First-principles data

Compound; experiment; Method; Remark; Result
Al (111)/Al₂O₃ (11−20) (corundum structure) interface; Al on Al2O3: work of adhesion = 0.95 J/m² (liquid metal, at metal's melting point); r²SCAN+rVV10; this method failed a lab check: a work of adhesion's change between two substrates; "interfacial work of separation 1.07 J/m^2; adhesion energy Wad (capped at twice the metal's surface energy) 1.07 J/m^2; contact angle θ 87.7 degrees"
Pm-3m TmAu(111) on P-3m1 BaMg2Sb2(0001), fit 2; -; r²SCAN+rVV10; this method failed a lab check: work of separation; interfacial work of separation 1.76 J/m^2
trigonal TiSe₂ (0001)/monoclinic YNbO₄ (010) junction; -; r²SCAN+rVV10; this method failed a lab check: work of separation; interfacial work of separation 0.269 J/m^2
P-3m1 Ta2C(01-11) on P63/mcm Hf5Si3(10-10); -; r²SCAN+rVV10; -; "interfacial work of separation 3.81 J/m^2; shortest nearest-neighbour distance across the interface 2.45 Å; work function of Ta₂C minus that of Hf₅Si₃ 0.719 eV"